{"formula": "C15H17N3O2", "sg": "P-1, no. 2", "xc": "r²SCAN+rVV10", "C 2p electron count per atom (filled states)": 2.7, "occupied C 2p band centre relative to the VBM [eV]": -4.93, "H 1s electron count per atom (filled states)": 0.7, "occupied H 1s band centre relative to the VBM [eV]": -5.19, "O 2p electron count per atom (filled states)": 4.7, "occupied O 2p band centre relative to the VBM [eV]": -3.51}